Simulation summary

compound  system  theory  remark  result
a free-standing (011) film of 8 cation layers cut from polar orthorhombic (Pca21) Hf0.5Zr0.5O2  polar axis c, Hf and Zr in alternate planes, with 3 NH3 taken up on each face per 37 Å² cell  one-shot HSE06 on r²SCAN+rVV10 orbitals and geometries  not checked against measurements; includes the effect of the field from its faces' net charge; the bare film is only metastable; it may have no barrier to the lower form; only metastable  energy change from the bare film (per NH3 taken up, negative if favorable) -0.838 eV
free-standing (001) slab of polar orthorhombic (Pca21) ZrO2 with 6 cation layers  polar axis c, with 2 × (OH⁻ added on the positive face and H⁺ added on the negative face) per 27 Å² cell, faces named by its polarization as cut  HSE06 on r²SCAN+rVV10 geometries  not checked against measurements; the film left that phase as it relaxed, and what it became depends on the search; rough, as the bare film leaves this phase  energy change from the bare film (per pair of charges put on the faces, taking up H2O, negative if favorable) -1.770 eV